DFT results

We ran DFT (r2SCAN) on scheelite-type BaWO4 (I41/a) and found that its density is 6.33 g/cm³, its energy above competing phases is -88 meV/atom and its cohesive energy is 6.42 eV/atom. When it is measured, the density is 6.4 g/cm³ (tetragonal).
We ran DFT (PBEsol) on Sr7Mg16RhP16 (Cm) and found that its density is 2.95 g/cm³, its energy above competing phases is 98 meV/atom and its states at Fermi level is 0.21 per eV per atom.
We ran DFT (r2SCAN) on Nd2TcN3 (No. 71) and found that its density is 8.05 g/cm³, its energy above competing phases is 18 meV/atom and its states at Fermi level is 0.21 per eV per atom.
When Ti2MnFe3 (No. 194) is calculated with DFT (r2SCAN), the density is 6.52 g/cm³, the energy above competing phases is 18 meV/atom, the cohesive energy is 4.61 eV/atom and the states at Fermi level is 0.47 per eV per atom.
We ran DFT (r2SCAN) on tetragonal BaC2 (I4/mmm) and found that its density is 3.86 g/cm³, its energy above competing phases is 51 meV/atom and its cohesive energy is 5.84 eV/atom. When BaC2 (I4/mmm) is measured, the density is 3.9 g/cm³ (X-ray density).
We ran r2SCAN+rVV10 on Ag3CdF6 (No. 14) and found that its density is 6.35 g/cm³, its energy above competing phases is 53 meV/atom and its cohesive energy is 3.20 eV/atom.
When Ti3SnO8 (No. 3) is calculated with DFT (r2SCAN), the density is 5.07 g/cm³, the energy above competing phases is 23 meV/atom and the cohesive energy is 6.28 eV/atom.
When Fe4Ni15Sn (No. 83) is calculated with DFT (r2SCAN), the density is 9.05 g/cm³, the energy above competing phases is 15 meV/atom, the cohesive energy is 4.70 eV/atom and the states at Fermi level is 0.56 per eV per atom.
We ran DFT (r2SCAN) on Sr3PbO4 (No. 31) and found that its density is 6.35 g/cm³, its energy above competing phases is 11 meV/atom and its cohesive energy is 4.98 eV/atom.
We ran r2SCAN+D4 on Nb2Te (No. 12) and found that its density is 7.60 g/cm³, its energy above competing phases is 88 meV/atom and its states at Fermi level is 0.50 per eV per atom.
When Hg27S26Br (F-43m) is calculated with HSEsol, the density is 7.66 g/cm³ and the energy above competing phases is 9 meV/atom.
When Y16C28O (P1) (no spin) is calculated with DFT (r2SCAN), the density is 4.59 g/cm³, the cohesive energy is 6.79 eV/atom and the states at Fermi level is 0.134 per eV per atom.